Calculated properties

Q: What does r2SCAN with HSE06 band edges give for Pt_Ga in monoclinic Ga2O3 (4i site at (0.34, 0, 0.19), under the growth conditions most favorable for the defect) (remark: further charges may be stable)?
A: The ΔE_f(q = +2) with the Fermi energy at the VBM is -2.39 eV, the ΔE_f(q = +1) with the Fermi energy at the VBM is -1.85 eV and the ΔE_f(q = -1) with the Fermi energy at the VBM is 5.86 eV.

Q: What does DFT-r2SCAN give for orthorhombic CuSnSbS4 (011) in Imma, #74 (terminated by Sn over Cu and, on the other side, terminated by Cu over 4 S)?
A: The surface energy γ̄ (mean of top and bottom surfaces) is 0.20 J/m² and the isotropic part of the mean tensile surface stress is 0.4 N/m.

Task: estimate the r2SCAN with HSE06 band edges result for V_Mg in rhombohedral Mg3TeO6 in R-3, #148 (defect formation energy minimized over growth conditions).
Answer: ΔE_f(q = +2) with the Fermi energy at the VBM 2.46 eV, ΔE_f(q = +1) with the Fermi energy at the VBM 3.42 eV, ΔE_f(q = -1) with the Fermi energy at the VBM 5.59 eV and ΔE_f(q = -2) with the Fermi energy at the VBM 8.05 eV

Q: What does DFT-HSE06 give for the (Be_Ga + Cu_Ga) complex in GaAs?
A: The (0/−) acceptor level above the valence band is 0.11 eV, the (0/−) acceptor level below the conduction band is 1.24 eV, the (−/2−) double acceptor level above the valence band is 0.37 eV, the (−/2−) double acceptor level below the conduction band is 0.98 eV, the (2−/3−) triple acceptor level above the valence band is 0.81 eV and the (2−/3−) triple acceptor level below the conduction band is 0.54 eV.

Task: estimate the DFT-r2SCAN result for the (C_N + Li_Al) complex in AlN (remark: C_N–Li_Al can rearrange into a lower defect).
Answer: metastable (+/0) donor level above the valence band 1.02 eV and metastable (0/−) acceptor level above the valence band 0.66 eV

Q: What does DFT-r2SCAN give for the (11-20) surface of LaCuO3 in R-3c (ending in 2 O over O)?
A: The Cu magnetic moment (topmost sites, within atomic spheres) is 0.22 Bohr magnetons.

Task: estimate the r2SCAN with HSE06 band edges result for Cd vacancy in Ag2CdSiSe2S2 in C2.
Answer: ZPL position for electron capture by a center of charge 0 1.07 eV, Franck–Condon shift for electron capture at charge 0 1.67 eV, average vibrational quantum for electron capture by a centre of charge 0 19 meV, lower bound on the Huang–Rhys factor S for electron capture in charge state 0 86.4 and classical electron capture barrier for charge state 0 0.05 eV

Task: estimate the DFT-HSE06 result for Al on Hf's site next to Ti on Hf's site in HfO2 in Pca21 (remark: the host may rearrange around Al_Hf–Ti_Hf(+1); the host may rearrange around Al_Hf(+1); the host may rearrange around Ti_Hf(+2)).
Answer: E_bind (Fermi level at the host's own trapped hole's level, positive = bound) 0.04 eV

Task: estimate the DFT-HSE06 result for the (Zr_Si + H_i) complex in α-quartz SiO2 in P3_221, #154.
Answer: E_bind (Zr_Si[0] + H_i[+] -> (Zr_Si–H_i)[+], positive = bound) 0.36 eV and E_bind (Zr_Si[0] + H_i[−] -> (Zr_Si–H_i)[−], positive = bound) 0.78 eV

Task: estimate the r2SCAN with HSE06 band edges result for Al_i in yttrium aluminium monoclinic (Y4Al2O9) (remark: further charges may be stable).
Answer: (3+/+) transition level above the valence band 4.27 eV and (3+/+) transition level below the conduction band 1.76 eV

Task: estimate the DFT-r2SCAN result for rhombohedral Ho2Zn17 (10-11) in R-3m, #166 (terminated by Zn over 4 Zn and, on the other side, terminated by Zn over 2 Zn).
Answer: surface energy γ̄ (mean of top and bottom surfaces) 1.27 J/m² and isotropic part of the mean tensile surface stress 1.2 N/m

Q: What does RPA+ on HSE06's orbitals give for Ni interstitial migration in bixbyite Sc2O3 (neutral) (remark: this method missed its lab check)?
A: The energy barrier for migration in three dimensions is 0.78 eV.

Task: estimate the r2SCAN+rVV10 result for neutral V_Hg in monoclinic HgCd2Se3 in Cc, #9 (Hg-rich conditions).
Answer: energy of formation 2.4 eV

Task: estimate the DFT-HSE06 result for the (Li_Zn + V_Zn) complex in ZnSe (remark: Li_Zn–v_Zn can rearrange into a lower defect).
Answer: magnetic moment (q = 0) 1 Bohr magnetons, magnetic moment (q = -1) 0 Bohr magnetons, magnetic moment (q = -2) 1 Bohr magnetons and magnetic moment (q = -3) 0 Bohr magnetons

Task: estimate the DFT-r2SCAN result for orthorhombic TlAgS (001) in Pnma, #62 (terminated by Ag over S).
Answer: surface energy 0.2 J/m²

Q: What does DFT-r2SCAN give for double perovskite Ba2DyNbO6 (111) (terminated by a half-occupied layer of Dy over BaO3) (remark: 4f levels left out)?
A: The calculated surface electronic gap is 2.05 eV.

Q: What does r2SCAN+rVV10 give for monoclinic Cs2GeSe3 (001) in C2/m, #12 (terminated by Se over Cs, from the bulk band edges)?
A: The VBM depth below vacuum is 4.8 eV.

Task: estimate the r2SCAN+U result for triclinic BaCoP2O7 (010) in P-1, #2 (terminated by O over O and O).
Answer: scalar surface stress ½ Tr f (positive if tensile) 1.0 N/m

Q: What does r2SCAN+rVV10 with HSE06 band edges give for N_Te in monoclinic Mg3Te2Se in Cc, #9 (4a (0.39, 0.25, 0.64)) (remark: further charges may be stable)?
A: The emission linewidth at 300 K for electron capture by the 0 charge state is 0.35 eV.

Q: What does r2SCAN with HSE06 band edges give for B vacancy in Ag2GaBSe4 in I-4 (in the growth that favours it most) (remark: further charges may be stable)?
A: The ΔE_f(q = +1) with the Fermi energy at the VBM is 2.06 eV, the ΔE_f(q = 0) with the Fermi energy at the VBM is 2.35 eV and the ΔE_f(q = -3) with the Fermi energy at the VBM is 4.40 eV.

Task: estimate the DFT-r2SCAN result for the (10-11) surface of Sr4HfO6 in R-3c (ending in Sr over O, from the bulk band edges).
Answer: VBM depth below vacuum 4.4 eV

Q: What does DFT-r2SCAN give for rhombohedral BiScO3 (10-10) in R3c, #161 (terminated by O over BiSc, from the bulk band edges)?
A: The VBM depth below vacuum is 5.9 eV.

Q: What does r2SCAN+rVV10 give for TlTiSbO4 in P21/m?
A: The E above hull is 84 meV per atom, the crystal binding energy relative to isolated atoms is 5.13 eV per atom, the density ρ is 5.94 g/cm^3 and the formation enthalpy with spin-orbit coupling is -2.036 eV per atom.

Q: What does DFT-r2SCAN give for the (100) surface of ZrFe2Zn20 in Fd-3m (ending in 4 Zn over Zn and, on the other side, ending in 2 Zn over ZrZn4)?
A: The surface energy γ̄ (mean of top and bottom surfaces) is 1.44 J/m² and the isotropic part of the mean tensile surface stress is 1.4 N/m.

Q: What does r2SCAN with HSE06 band edges give for Se_P in tetragonal CuAl3P2Se2 in P-4m2, #115 (defect formation energy minimized over growth conditions)?
A: The E_form (E_F at midgap) is 0.66 eV.

Task: estimate the r2SCAN with HSE06 band edges result for V_O in cubic Ba2PtZrO6 in Fm-3m, #225 (remark: further charges may be stable).
Answer: N_unpaired (q = +2) 0.00, N_unpaired (q = +1) 1 and N_unpaired (q = 0) 0.00

Task: estimate the r2SCAN with HSE06 band edges result for Zn_Be in orthorhombic ZnBe2S3 in Fdd2, #43 (Wyckoff position 8a at (0, 0, 0.5), chemical potentials most favourable to the defect).
Answer: ΔE_f(q = 0) with the Fermi energy at the VBM 0.03 eV

Q: What does DFT-r2SCAN give for monoclinic LaCuTeS (011) in P2_1/c, #14 (terminated by Te over La, from the bulk band edges)?
A: The electron affinity χ is 3.3 eV.

Q: What does DFT-r2SCAN give for the (001) surface of LuNi2Si2 in I4/mmm (ending in Lu over Si and, on the other side, ending in Si over 2 Ni)?
A: The surface energy γ̄ (mean of top and bottom surfaces) is 1.99 J/m² and the isotropic part of the mean tensile surface stress is 0.2 N/m.

Task: estimate the r2SCAN with HSE06 band edges result for Ca on Ag's site in AgI3O8 in Pnc2 (site 2b at 0.5 0 0.03, in equilibrium with the phases into which the crystal would decompose) (remark: further charges may be stable).
Answer: ΔE_f(q = +1) with the Fermi energy at the VBM -0.75 eV

Q: What does DFT-HSE06 give for B substituting for C next to vanadium substituting for Si in 4H-SiC (remark: at or just beyond a band edge in HSE06)?
A: The (+/0) donor level above the valence band is -0.05 eV and the (+/0) donor level below the conduction band is 3.19 eV.

Q: What does DFT-HSE06 give for Al_Sn in monoclinic Zn2Sn2As3P in C2, #5?
A: The (0/−) acceptor level above the valence band is 0.02 eV and the (0/−) acceptor level below the conduction band is 0.95 eV.